compound & space group & method & onset of direct absorption at 1 per μm [eV] & computed onset above band gap [eV] & onset of direct absorption at 10 per μm [eV] & direct absorption at 589 nm [per μm] & efficiency of an ideal solar cell 0.5 μm thick by direct absorption [%] \\
\hline
CsCePdCl6 & C2 & r²SCAN+U shifted to the HSE06 gap & 2.81 & 0.03 & 4.81 & 0.00 & 1.3 \\
tetragonal Cs$_2$UOBr$_5$ & I4mm & r²SCAN+U shifted to the HSE06 gap & 4.18 & 0.52 & 4.75 & 0.00 & 0.1 \\
Li5MnH8 & Cmmm & r²SCAN shifted to the HSE06 gap & 3.88 & 1.04 & 5.48 & 0.00 & 0.5 \\
orthorhombic niobium oxytrifluoride & Immm & r²SCAN+rVV10 shifted to the HSE06 gap & 3.96 & 0.13 & 4.04 & 0.00 & 0.0 \\